{"compound": "SnTiO₄", "space_group": "No. 109", "method": "r2SCAN+D3(BJ)-ATM", "lowest zone-centre optic mode frequency (negative when imaginary) [cm^-1]": 84.83, "mean clamped-ion dielectric constant": 5.351, "zero-frequency electronic refractive index (directional average)": 2.313, "birefringence (ne − no)": 0.149}
{"compound": "Al₂TeSe₄", "space_group": "No. 87", "system": "+1% isotropic strain within the (001) plane", "method": "DD-r2SCANH", "theoretical smallest direct gap [eV]": 2.743}